Computed values

Q: What does DFT (r2SCAN) give for zinc-blende GaAs (space group F-43m) (-3% biaxial strain in the (001) plane)?
A: The lowest optical phonon at the zone centre (negative if imaginary) is 279.8 cm⁻¹.

Q: What does DFT (PBEsol) give for ordered Sc0.5In0.5N (space group R-3m, no. 166) (+2% biaxial strain parallel to (0001), zero out-of-plane strain)?
A: The lowest optical phonon at the zone centre (negative if imaginary) is 94.67 cm⁻¹.

In experiments on unstrained NaF (Fm-3m), the refractive index is 1.32 (visible spectrum). In experiments on unstrained NaF (rocksalt, Fm-3m), the electronic permittivity is 1.74 (long-wavelength electronic).
Task: estimate the DFT (PBE) result for rock-salt NaF (space group Fm-3m) (-1% biaxial strain in the (111) plane).
Answer: lowest optical phonon at the zone centre (negative if imaginary) 235.8 cm⁻¹, mean electronic relative permittivity 1.855, long-wavelength refractive index (mean over directions) 1.362 and birefringence (extraordinary less ordinary index) 0.004

Q: What does DFT (PBEsol) give for CuBeAs (copper beryllium arsenide) (space group P6_3/mmc, no. 194) (remark: doubtful)?
A: The lowest optical phonon at the zone centre (negative if imaginary) is -162.0 cm⁻¹.

Task: estimate the DFT (r2SCAN) result for ordered TaSi0.5Ge0.5 (space group Pmm2, no. 25) (+1% [010] uniaxial strain).
Answer: lowest optical phonon at the zone centre (negative if imaginary) 127.0 cm⁻¹

Task: estimate the PET-OMat-S (machine-learned potential) result for NaGa4 (space group I4/mmm) (-0.5% uniaxial strain along [001]).
Answer: lowest optical phonon at the zone centre (negative if imaginary) 48.69 cm⁻¹

Q: What does GFN1-xTB (tight binding) give for ordered AgCl0.5I0.5 (space group R-3m, no. 166)?
A: The lowest optical phonon at the zone centre (negative if imaginary) is 60.80 cm⁻¹.

Q: What does DFT (PBEsol) give for LiCuAl2 intermetallic (space group Fm-3m, no. 225)?
A: The lowest optical phonon at the zone centre (negative if imaginary) is 187.7 cm⁻¹.